tetragonal Sn₄Sr₃Sb (I4/mcm, no. 140), Ba substitutional on Sr (BaSr) (11-fold site), 1 of 12 replaced by DFT (r2SCAN) -> unit-cell edge length a 8.992 Å, length of lattice vector c 12.86 Å, mean distance between the dopant and its 11 nearest neighbours 3.737 Å, atomic volume change ΔΩ/Ω0 0.868 %
hexagonal InZr₄GeN₂ (P6̄m2, no. 187) by DFT (r2SCAN) -> unit-cell edge length a 3.298 Å, length of lattice vector c 14.16 Å, ρ_calc 7.225 g/cm³, average nearest-neighbour interatomic distance 2.451 Å, smallest interatomic separation 2.267 Å
orthorhombic MoSi₃C₄ (Fmm2, no. 42) by DFT (r2SCAN) (remark: doubtful: a label or description may not fit the structure that was computed) -> unit-cell edge length a 6.351 Å, unit-cell edge length b 6.352 Å
tetragonal CrLi₂NaO₄ (I4̄2m, no. 121), Mg substitutional on Na (MgNa), 1 of 4 replaced by DFT (r2SCAN) -> unit-cell edge length a 4.812 Å, length of lattice vector c 7.639 Å, mean distance between the dopant and its 4 nearest neighbours 2.048 Å, atomic volume change ΔΩ/Ω0 -1.345 %
triclinic CaSrGe₄O₁₀ (P1, no. 1) by DFT-PBEsol (remark: doubtful) -> unit-cell edge length a 5.542 Å, unit-cell edge length b 5.559 Å, mean interatomic distance between calcium and its 8 nearest neighbouring atoms 2.504 Å
trigonal Zr₁₀Si₇ (P3̄1m, no. 162), Hf substitutional on Zr (HfZr) (site 1 of 3), 1 of 30 replaced by DFT (r2SCAN) -> unit-cell edge length a 8.097 Å, length of lattice vector c 5.663 Å, mean distance between the dopant and its 8 nearest neighbours 2.847 Å, atomic volume change ΔΩ/Ω0 -0.155 %
orthorhombic Ag₂Te₃ (Immm, no. 71) by DFT (r2SCAN) -> unit-cell edge length a 3.265 Å, unit-cell edge length b 8.787 Å, length of lattice vector c 10.05 Å, ρ_calc 6.895 g/cm³, average nearest-neighbour interatomic distance 2.799 Å, smallest interatomic separation 2.776 Å
La2BiO2 (I4/mmm), Al substituting for Bi, 1 in 5 by DFT (r2SCAN) -> unit-cell edge length a 4.072 Å, length of lattice vector c 14.27 Å, mean distance between the dopant and its 20 nearest neighbours 3.923 Å, atomic volume change ΔΩ/Ω0 -0.020 %
trigonal Co₂Rh₃Ru (P3m1, no. 156) by DFT (r2SCAN) -> unit-cell edge length a 2.659 Å, length of lattice vector c 12.61 Å, ρ_calc 11.35 g/cm³, average nearest-neighbour interatomic distance 2.551 Å, smallest interatomic separation 2.438 Å
triclinic Sn₃Ge₂Si₂ (P1, no. 1) by DFT (r2SCAN) -> unit-cell edge length a 4.231 Å, unit-cell edge length b 9.462 Å, length of lattice vector c 10.36 Å
rhombohedral GaCr₃Zn₂Se₈ (R3̄m, no. 166) by DFT (r2SCAN) (remark: not the ground state) -> unit-cell edge length a 7.476 Å, length of lattice vector c 18.32 Å
TiNb4 (I4/m) by DFT (r2SCAN) -> unit-cell edge length a 7.346 Å, length of lattice vector c 3.302 Å, ρ_calc 7.817 g/cm³, average nearest-neighbour interatomic distance 2.811 Å, mean interatomic distance between titanium and its 14 nearest neighbouring atoms 3.044 Å
orthorhombic Al₃InP₃As (Pmm2, no. 25) by DFT (r2SCAN) -> unit-cell edge length a 3.978 Å, unit-cell edge length b 3.979 Å, length of lattice vector c 11.28 Å
RbLiZnSe2 (I-4m2) by DFT-PBEsol -> unit-cell edge length a 4.113 Å, length of lattice vector c 13.98 Å, ρ_calc 4.435 g/cm³, average nearest-neighbour interatomic distance 2.720 Å, mean interatomic distance between zinc and its 4 nearest neighbouring atoms 2.509 Å
orthorhombic Ga₂SrO₄ (Ama2, no. 40), F substitutional on O (FO) (site 1 of 3), 1 of 24 replaced by DFT (r2SCAN) -> unit-cell edge length a 8.655 Å, unit-cell edge length b 9.005 Å, length of lattice vector c 5.342 Å, mean distance between the dopant and its 2 nearest neighbours 1.986 Å, atomic volume change ΔΩ/Ω0 1.473 %
MoTaSe₄, Sb substitutional on Se (SbSe) (next to 3 Ta) in a sheet, 1 of 24 replaced by DFT (r2SCAN) -> unit-cell edge length a 3.377 Å, unit-cell edge length b 11.80 Å, thickness excluding van der Waals radii 3.752 Å, mean distance between the dopant and its 3 nearest neighbours 2.898 Å, relative change in area per atom -0.158 %